Simulation summary

Sn3Si5Ge8 (R3m), neutral Ge vacancy (site 8 of 8), 48-atom cell / r2SCAN / mean outward shift of the defect site's first shell of neighbours -0.406 Å / largest shift of a host atom 0.494 Å
Ti2Ni3Cu3 (R32) / PBEsol / density of states within about 0.4 eV of the Fermi level 0.463 states/eV per atom
orthorhombic perovskite LaO3Sc, Se_O defect (4-fold site), on 1 of 24 sublattice sites / LDA (remark: doubtful: it includes the strain energy of another functional's geometry) / substitution energy 5.62 eV
Hf4GaAsN2 (P-6m2), (11-20) surface, 8.2 Å film / LDA / density of states within about 0.2 eV of the Fermi level 0.500 states/eV per atom
AlSbTi4 (C2/m) / r2SCAN+SOC / density of states within about 0.2 eV of the Fermi level 0.822 states/eV per atom
CaCoF5 (C2/c), neutral V_F defect (site 3 of 3), 28-atom cell, chemical potentials of the pure elements / PBEsol (remark: not the ground state) / formation energy 2.47 eV
CaAu2GeS2Se2 (C2) / HSE06 / calculated band gap 2.26 eV
B2O6PbZr (R-3), neutral V_B defect, 30 atoms per supercell / PBEsol / net spin moment of the cell 0.913 μB / largest spin moment on one atom 0.162 μB
CMn4 (Pm-3m), P_C defect, on 1 of 7 sublattice sites / r2SCAN / density of states within about 0.4 eV of the Fermi level 0.762 states/eV per atom / spin polarisation near the Fermi level -37.55 % / net spin moment of the cell 98.26 μB / largest spin moment on one atom 4.167 μB
BaBiHMg(11-20) surface (P3m1), 7.2 Å slab / HISS / electron affinity 2.56 eV
YWN3 (Ama2) / HSE06 / volume 14.7 Å³ per atom
Ti3CrN4 (Pmmm) / v2-sregTM / density of states within about 0.4 eV of the Fermi level 0.423 states/eV per atom / spin polarisation near the Fermi level 2.78 % / largest spin moment on one atom 2.332 μB
Al6IrNi3Pt2 (P4mm), neutral V_Ni defect (next to 8 Al, 1 Ir and 5 Ni), 48-atom cell, chemical potentials of the pure elements / PBEsol / formation energy 1.12 eV
BiIrSc (F-43m), neutral Sc_Ir defect, 24-atom cell, chemical potentials of the pure elements / MACE-MPA-0 (machine-learned potential) / formation energy 1.64 eV
RhSb2Sr6(10-10) surface (P-62m), 15.0 Å slab / HSE06 (remark: doubtful) / density of states within about 0.2 eV of the Fermi level 0.386 states/eV per atom
Ag3Al3Cu (I4mm) / r2SCAN / density of states within about 0.4 eV of the Fermi level 0.258 states/eV per atom
Al2Cr2V3 (R-3m) / PBEsol / lattice constant a 4.217 Å / lattice constant c 17.70 Å
SSeSi (P21/c), free-standing 2D crystal, N = 3 layers / mTASK (remark: doubtful: the cell may not be fully relaxed) / calculated smallest direct gap 4.517 eV
AgCsPSe3 (P21/c), neutral V_Se defect (site 3 of 3), 24-atom cell, chemical potentials of the pure elements / rev-vdW-DF2 (remark: doubtful: it includes the strain energy of another functional's geometry) / formation energy 0.70 eV
ordered RbNaCdTe1.5Se0.5 (Pm) / LDA (remark: doubtful: it includes the strain energy of another functional's geometry) / formation energy -0.81 eV per atom
PuRu(110) surface (Pm-3m), 9.4 Å slab / PBEsol+SOC (remark: doubtful) / calculated band gap 0.00 eV
CLaSc(010) surface (Pmmn), 4.6 Å slab / PBEsol / density of states within about 0.2 eV of the Fermi level 1.129 states/eV per atom
Cs2PdS2 (Cmc21) / r2SCAN+D3(BJ) / mean electron effective mass 1.05 electron masses
Y3IrAl3SnGe (P3), neutral Y vacancy, 27-atom cell, from the pure elements / r2SCAN / formation energy 3.05 eV